Computed values

LAK run on SrSbP [P4/nmm], +2.4% biaxial strain in the (001) plane finished: strain-induced change in total energy = 11.30 meV/atom, mean in-plane stress σ∥ (positive = tensile) = 2.446 GPa
GGA-PBE run on W2MoS3Se3, 2D form, +1% equibiaxial in-plane strain finished: strain-induced change in total energy = 2.604 meV/atom, mean in-plane stress (σxx + σyy)/2 (negative in compression) = 1.479 N/m